First-principles data

crystal & system & method & result \\
\hline
transition state for conversion of SiH₃N(CH₃)₂ and (CH₃)₂NNH₂ into SiH₃NHN(CH₃)₂ and HN(CH₃)₂ by homogeneous vapor-phase protonolysis & singlet path & ωB97X-D3(BJ) & magnitude of the imaginary frequency 1326 cm-1; total Hirshfeld charge on the first reactant's atoms 0.01 e \\
gas-phase protonolysis TS for SiCl(NH$_{2}$)$_{3}$ + NH$_{3}$ → Si(NH$_{2}$)$_{4}$ + HCl & 2-step reaction in the singlet state, step 2 & ωB97X-D3(BJ) & magnitude of the imaginary frequency 250 cm-1; total Hirshfeld charge on the first reactant's atoms -0.15 e \\
the transition state of the gas-phase ligand exchange TiH(CH3)Cl2 + SiH4 → TiH2(CH3)Cl + SiH3Cl & singlet path & ωB97X-D3(BJ) & magnitude of the imaginary frequency 66 cm-1; Ti-Si distance (additional bond between the two reactants) 3.02 Å; Ti-Si Mayer bond order (additional bond between the two reactants) 0.21; total Hirshfeld charge on the first reactant's atoms -0.03 e \\
gas-phase protonolysis TS for Mo(CH$_{3}$O)Cl$_{4}$ + CH$_{3}$OH → Mo(CH$_{3}$O)$_{2}$Cl$_{3}$ + HCl & on the S = 1/2 spin surface & ωB97X-D3(BJ) & magnitude of the imaginary frequency 653 cm-1; total Hirshfeld charge on the first reactant's atoms -0.04 e; net spin population on the first reactant's atoms 0.99 \\
the transition state of the gas-phase protolysis Nb(N(CH3)2)5 + N2H4 → Nb(N(CH3)2)4(NH2NH) + HN(CH3)2 & singlet path & ωB97X-D3(BJ) & magnitude of the imaginary frequency 1341 cm-1; total Hirshfeld charge on the first reactant's atoms 0.04 e \\
gas-phase insertion transition state [SiCl(CH$_{3}$)$_{3}$···SiHCl]‡ leading to CH$_{3}$SiHClSiCl(CH$_{3}$)CH$_{3}$ & S = 0 pathway & ωB97X-D3(BJ) & magnitude of the imaginary frequency 318 cm-1; total Hirshfeld charge on the first reactant's atoms 0.04 e \\
transition state of the gas-phase protolysis SiH(N(CH3)2)3 + CH3OH → Si(N(CH3)2)3(OCH3) + H2 & S = 0 pathway & ωB97X-D3(BJ) & magnitude of the imaginary frequency 900 cm-1; Si-H distance (additional bond between the two reactants) 1.95 Å; Si-H Mayer bond order (additional bond between the two reactants) 0.16; total Hirshfeld charge on the first reactant's atoms -0.11 e \\
transition state of the gas-phase ligand exchange SiHCl3 + Si(CH3)3(N(CH3)2) → SiCl3N(CH3)2 + SiH(CH3)3 & S = 0 pathway & ωB97X-D3(BJ) & magnitude of the imaginary frequency 173 cm-1; Si-Si distance (additional bond between the two reactants) 2.84 Å; Si-Si Mayer bond order (additional bond between the two reactants) 0.17; total Hirshfeld charge on the first reactant's atoms -0.15 e \\
transition state for gas-phase abstraction from Ga(C$_{2}$H$_{5}$)$_{3}$ by atomic fluorine to give Ga(CH$_{3}$CH)(C$_{2}$H$_{5}$)$_{2}$ and HF & on the S = 1/2 spin surface & ωB97X-D3(BJ) & magnitude of the imaginary frequency 662 cm-1; Ga-F distance (additional bond between the two reactants) 2.12 Å; Ga-F Mayer bond order (additional bond between the two reactants) 0.36; total Hirshfeld charge on the first reactant's atoms 0.21 e; net spin population on the first reactant's atoms 0.94 \\
TS of the ligand exchange SiH$_{3}$N(CH$_{3}$)$_{2}$(g) + SiCl(CH$_{3}$)$_{3}$(g) → SiH$_{2}$ClN(CH$_{3}$)$_{2}$(g) + SiH(CH$_{3}$)$_{3}$(g) & S = 0 pathway & ωB97X-D3(BJ) & magnitude of the imaginary frequency 148 cm-1; Si-Si distance (additional bond between the two reactants) 2.96 Å; Si-Si Mayer bond order (additional bond between the two reactants) 0.17; total Hirshfeld charge on the first reactant's atoms 0.10 e \\
the third transition state in the aqueous cleavage of the Ti-O bond of TiF3-OTi(OH)3 (a cluster model of TiO2) by H3PO4 & 3 further explicit waters, etchant at 1 mol/L, a path on which the metal first binds the new group; at this point: Ti-O breaks & B3LYP-D4/C-PCM & magnitude of the imaginary frequency 57 cm-1 \\
TS of the ligand exchange TaH$_{2}$(CH$_{3}$)Cl$_{2}$(g) + SiH$_{4}$(g) → TaH$_{3}$Cl$_{2}$(g) + SiH$_{3}$CH$_{3}$(g) & S = 0 pathway & ωB97X-D3(BJ) & magnitude of the imaginary frequency 203 cm-1; Ta-Si distance (additional bond between the two reactants) 2.93 Å; Ta-Si Mayer bond order (additional bond between the two reactants) 0.33; total Hirshfeld charge on the first reactant's atoms 0.08 e \\
transition structure for gas-phase silyl-group transfer between MoO$_{2}$Br$_{2}$ and Si$_{2}$Cl$_{6}$ to form MoO$_{2}$(SiCl$_{3}$)Br and SiBrCl$_{3}$ & S = 0 pathway & ωB97X-D3(BJ) & magnitude of the imaginary frequency 116 cm-1; Mo-Si distance (additional bond between the two reactants) 3.10 Å; Mo-Si Mayer bond order (additional bond between the two reactants) 0.22; Mo-Cl distance (additional bond between the two reactants) 2.78 Å; Mo-Cl Mayer bond order (additional bond between the two reactants) 0.32; total Hirshfeld charge on the first reactant's atoms -0.02 e \\
gas-phase protonolysis TS for TaCl$_{2}$F$_{3}$ + HCl → TaCl$_{3}$F$_{2}$ + HF & S = 0 pathway & ωB97X-D3(BJ) & magnitude of the imaginary frequency 611 cm-1; total Hirshfeld charge on the first reactant's atoms -0.05 e \\
the transition state of the gas-phase ligand exchange TaF5 + BBr3 → TaBrF4 + BBr2F & singlet path & ωB97X-D3(BJ) & magnitude of the imaginary frequency 215 cm-1; total Hirshfeld charge on the first reactant's atoms -0.12 e \\
transition state for the oxidative addition reaction Co(CH$_{2}$CHCH$_{2}$)(CO)$_{2}$ + CH$_{3}$CH$_{2}$I → Co(CH$_{2}$CHCH$_{2}$)(C$_{2}$H$_{5}$)I(CO)$_{2}$ in the gas phase & S = 0 pathway & ωB97X-D3(BJ) & magnitude of the imaginary frequency 408 cm-1; total Hirshfeld charge on the first reactant's atoms -0.04 e \\
transition state of the gas-phase protolysis Co(EtCp)2 + CH3OH → Co(CH3O)(EtCp) + EtCpH & doublet path; EtCpH: 1-ethylcyclopentadiene & ωB97X-D3(BJ) & magnitude of the imaginary frequency 1081 cm-1; total Hirshfeld charge on the first reactant's atoms 0.07 e; net spin population on the first reactant's atoms 0.99 \\
the transition state of the gas-phase protolysis Ga(CH3)2F + HF → Ga(CH3)F2 + CH4 & singlet path & ωB97X-D3(BJ) & magnitude of the imaginary frequency 1039 cm-1; total Hirshfeld charge on the first reactant's atoms 0.09 e \\
gas-phase protonolysis TS for BBr$_{2}$OCH$_{3}$ + CH$_{3}$OH → BBr(OCH$_{3}$)$_{2}$ + HBr & S = 0 pathway & ωB97X-D3(BJ) & magnitude of the imaginary frequency 431 cm-1; total Hirshfeld charge on the first reactant's atoms -0.26 e \\
the transition state of the gas-phase ligand exchange Ti(N(CH3)2)2Cl2 + Si2H6 → TiH(N(CH3)2)2Cl + SiH3SiH2Cl & singlet path & ωB97X-D3(BJ) & magnitude of the imaginary frequency 143 cm-1; Ti-Si distance (additional bond between the two reactants) 3.07 Å; Ti-Si Mayer bond order (additional bond between the two reactants) 0.20; total Hirshfeld charge on the first reactant's atoms 0.12 e \\
the first transition state in the aqueous cleavage of the Sn-O bond of Sn(OH)3-OIn(OH)2(H2O) (a cluster model of an oxide of In, Ga, Zn or Sn, such as IGZO or ITO) by F⁻ & 3 further explicit waters, etchant at 1 mol/L, a path on which the metal first binds the new group; at this point: Sn-F forms & B3LYP-D4/C-PCM & magnitude of the imaginary frequency 57 cm-1; angle between the forming bond and the bond to the leaving group 73 degrees \\
TS of the ligand exchange SiHCl(CH$_{3}$)$_{2}$(g) + SiH$_{4}$(g) → SiH$_{2}$ClCH$_{3}$(g) + SiH$_{3}$CH$_{3}$(g) & S = 0 pathway & ωB97X-D3(BJ) & magnitude of the imaginary frequency 340 cm-1; Si-Si distance (additional bond between the two reactants) 2.60 Å; Si-Si Mayer bond order (additional bond between the two reactants) 0.34; total Hirshfeld charge on the first reactant's atoms 0.04 e \\
TS of the addition reaction OsO$_{4}$(g) + HBr(g) → OsO$_{3}$(OH)Br(g) & S = 0 pathway & ωB97X-D3(BJ) & magnitude of the imaginary frequency 1101 cm-1; total Hirshfeld charge on the first reactant's atoms 0.14 e \\
MoCl$_{4}$ + GeH$_{3}$ → MoCl$_{3}$ + GeH$_{3}$Cl TS (abstraction, gas phase) & quartet surface & ωB97X-D3(BJ) & magnitude of the imaginary frequency 171 cm-1; Mo-Ge distance (additional bond between the two reactants) 2.85 Å; Mo-Ge Mayer bond order (additional bond between the two reactants) 0.37; total Hirshfeld charge on the first reactant's atoms -0.18 e; net spin population on the first reactant's atoms 2.78 \\